a near-interface Ga dangling bond with three N back-bonds at SiO2 on both polar faces of Al0.25Ga0.75N (0.6 Å into the Al0.25Ga0.75N from interface 1, the metal face, (0001), of Al0.25Ga0.75N against SiO2, total charge 0, reaction: among the atoms of Ga-Cl + H2O, a step that breaks Al-Cl and forms Al-O) was studied in RPBE (remark: one path at one site in one model; may include a change elsewhere in the stack; not checked against measurements), where its energy of the final state relative to the neutral passivated site alone and H2O in the gas equals -0.51 eV.
Within CCSD(T)//ωB97X-D3(BJ), the gas-phase ion-pair formation e⁻ + MoO2Cl(NMe2) → MoOCl(NMe2)⁺ + O⁻ + e⁻ (remark: not checked against measurements; some of this molecule's thresholds have a large triples correction) is found to have a thermochemical threshold energy at 0 K of 12.57 eV.
Within DD-PBE0 on HSE06 geometries, the H_i-Ti_Al complex in w-AlN (charge +1, spin 1/2, about Cs symmetry, nucleus: Ti with 4 N at 1.94 to 2.14 Å, part of the defect and with the most spin) (remark: not checked against measurements; this charge is never the stable one) is found to have a quadrupole coupling eQVzz/h of ⁴⁷Ti of -32.2 MHz.
gaseous InEtCl (name: chloro(ethyl)indium) was studied in binary-encounter-Bethe (BEB) theory on G0W0 levels//ωB97X-D3(BJ) (remark: not checked against measurements), where its total electron-impact ionization cross section at 8 eV equals 0.0136 Å², its total electron-impact ionization cross section at 10 eV equals 0.299 Å², its total electron-impact ionization cross section at 12 eV equals 1.09 Å², its total electron-impact ionization cross section at 15 eV equals 2.96 Å², its total electron-impact ionization cross section at 20 eV equals 6.23 Å² and its total electron-impact ionization cross section at 30 eV equals 10.5 Å².
Within ωB97X-D3(BJ), HfF4 + CH3C(O)OH → Hf(CH3C(O)O)F3 + HF (protonolysis, gas phase) is found to have a Hf-F distance (reacting bond in the first reactant) of 1.90 Å, a Hf-F Mayer bond order (reacting bond in the first reactant) of 0.98, a Hirshfeld charge on the Hf in the first reactant of 1.07 e, a H-O distance (reacting bond in the second reactant) of 0.97 Å and a H-O Mayer bond order (reacting bond in the second reactant) of 0.95.
The reaction Si-O + H2 → Si-H + H-O of one molecule with one Si-O bond in amorphous ZrSiO4 network (one typical bond, r = 1.64 Å, θ(Si–O–Si) = 120°, nearest neighbors of attacked Si: 4 O, of leaving O: 2 Si) was studied in r2SCAN on r2SCAN+rVV10 geometries (remark: not checked against measurements; a learned potential made the glass; the search is unsure in glasses with a metal), where its energy of the molecule beside the bond before it reacts (relative to the free gas and the empty glass) equals 0.19 eV.
decomposition of SiH3N(CH3)2* to N(CH3)2* + SiH3* on t-WSi2(112) with Si termination and a precoverage of 14.5 Si/nm² (in-plane cell area 1.24 nm²) was studied in RPBE//rev-vdW-DF2 (remark: the search may have missed a lower arrangement of the layer), where its activation barrier from the adsorbed reactant equals 0.43 eV, its energy of the transition state relative to the gas-phase reactant equals 0.33 eV and its energy of the transition state less that on the clean surface, both relative to the gas equals -0.07 eV.
Within r2SCAN+rVV10//rev-vdW-DF2, the reaction AlH2(EtCp)* → AlH2* + (EtCp)* on Al-terminated NiAl(100) (remark: the same calculation in rev-vdW-DF2 missed its lab check; the barrier may be far too high, as the top wasn't joined to the reactant; no saddle, as the path falls straight to the products) is found to have an energy of the proposed path's top relative to the gas-phase reactant of -3.46 eV.
Decohesion at a (111) layer of tin atoms substituting for copper in cubic Cu [Fm-3m, cubic] (Sn coverage 6.03 atoms nm⁻² or 1 per 3 primitive 1×1 cells, no net cell charge, cleavage through a 2.06 Å interlayer gap) was studied in PBEsol on rescaled r2SCAN geometries (remark: not checked against measurements), where its change in the rigid work of separation per Sn atom (from the pure crystal's) equals -1.19 eV, its peak traction (in rigid separation, estimated at r2SCAN's peak opening) equals 16.1 GPa and its relative change in the peak traction (from the pure crystal's, estimated at r2SCAN's peak opening) equals -32.2 %.
a complex of an O vacancy and 2 substitutional Al (replacing 2 neighboring Hf) close to the amorphous HfO2/amorphous SiO2 interface (at a depth of 1.2 Å in amorphous HfO2 from interface 1) was studied in HSE06 (remark: one site in one model), where its net spin moment (charge state 0) equals 0.00 μB.
Within r2SCAN, H_i in theta-Al2O3 (net magnetization 0 μB (q = +1), 1 μB (q = 0)) (remark: one charge is never the lowest (negative U)) is found to have a mass-weighted displacement ΔQ between the charge states (+1/0) of 1.96 amu^½ Å and a largest displacement of an atom between the charge states (+1/0) of 0.59 Å.
Within rev-vdW-DF2, the band of the symmetric N-H stretch of hydrogen-bonded NH2 bonded to Si (one mode per cell) at the reacting site after the step N-H* + Hf(NMe2)4 → N-Hf(NMe2)3* + HNMe2 on amorphous Si3N4 at surface coverages of 4.3 nm⁻² for NH2 and 4.3 nm⁻² for NH (in-plane cell area of 1.2 nm²) (remark: not checked against measurements; one small patch, and a learned potential made the glass; the product may have lower forms) is found to have an infrared intensity (per cell, field normal to the surface) of 0.8 km/mol.
Within LDA on r2SCAN+rVV10 geometries, an isolated TiO2(100) slab of 8 cation layers cleaved from bulk anatase (I41/amd) (2×1 surface cell of 72 Å², each face with 2 units of 3 O exchanged for 2 N) (remark: not checked against measurements) is found to have a surface energy (mean of both faces, relative to the crystal and free NH3 and H2O at 0 K) of 3.1 J/m2, an energy change from the bare film (per 3 O replaced by 2 N, taking up NH3 and giving off H2O, negative if favorable) of 4.861 eV and a magnitude of the difference between its faces' vacuum levels of 0.00 eV.
Within HSE06, Pd on Zn's site in ZnTe [F-43m] is found to have a lowest stable charge of -2 e.
Within r2SCAN+rVV10 on rescaled rev-vdW-DF2 geometries, O out-diffusion at Si-terminated Mo3Si(110) (initial state: most stable site 2.15–4.3 Å deep, final state: most stable subsurface site down to 2.15 Å, moving atom: the most weakly adsorbed of 3 O per cell (4.4 nm⁻²), others remain adsorbed) (remark: not checked against measurements; not the effective barrier, as the route passes a lower minimum that would trap the atom) is found to have an energy of the saddle point relative to the starting site (without zero-point energy) of 0.48 eV.
the aqueous Ge(OH)F2-SiH3 + HF2⁻ reaction (Ge–Si cleavage, SiGe cluster model) (3 additional explicit water molecules, 1 M etchant, associative mechanism) was studied in ωB97M-V/SMD//B3LYP-D4 (remark: this method missed its lab check; no saddle was found, so a constrained structure stands in for it), where its electronic energy of the first transition state relative to the separated reactants (Ge-F forms) equals -39.5 kJ/mol.